Computed values

crystal	case	method	remark	result
a free-standing (110) film of 8 cation layers cut from tetragonal (P42/nmc) HfO2	indexed on a 3.6 × 3.6 × 5.2 Å cell, in-plane lattice relaxed, with areas as cut, bare	r2SCAN+rVV10	not checked against measurements	layer-resolved ECoN, cation layer 1 from the higher-E_vac surface 4.8; layer-resolved ECoN, cation layer 2 from the higher-E_vac surface 6.3; layer-resolved ECoN, cation layer 3 from the higher-E_vac surface 7.0; layer-resolved ECoN, cation layer 4 from the higher-E_vac surface 7.0; layer-resolved ECoN, cation layer 5 from the higher-E_vac surface 7.0; layer-resolved ECoN, cation layer 6 from the higher-E_vac surface 7.0
freestanding (111)-oriented cubic fluorite CeO2 (Fm-3m) film 5 cation layers thick	peroxide-type oxygen adsorption on both sides, 2 O per side per 51 Å² cell	r2SCAN+rVV10	not checked against measurements	CN_eff (cation layer 1 from the surface, two-face average) 7.8; CN_eff (cation layer 2 from the surface, two-face average) 8.0; CN_eff (cation layer 3 from the surface, two-face average) 8.0
substrate-free ZrO2 film 8 cation layers thick, cut parallel to the (201) plane of the antipolar Pbca crystal	indexing cell 10.1 Å × 5.3 Å × 5.1 Å, H2O uptake of 6 per 75 Å² per side	r2SCAN+rVV10	not checked against measurements	CN_eff (cation layer 1 from the surface, two-face average) 6.3; CN_eff (cation layer 2 from the surface, two-face average) 6.8; CN_eff (cation layer 3 from the surface, two-face average) 6.8; CN_eff (cation layer 4 from the surface, two-face average) 6.8
slab model of the tetragonal Hf0.5Zr0.5O2 (100) surface (P42/nmc, free-standing, 8 cation layers)	Miller indices referred to a 3.6 × 3.6 × 5.2 Å cell, alternating Hf and Zr planes, 1 HF adsorbed per 37 Å² cell on each surface	r2SCAN+rVV10	not checked against measurements; it may have no barrier to the lower form; only metastable	CN_eff (cation layer 1 from the surface, two-face average) 5.8; CN_eff (cation layer 2 from the surface, two-face average) 7.0; CN_eff (cation layer 3 from the surface, two-face average) 6.5; CN_eff (cation layer 4 from the surface, two-face average) 6.7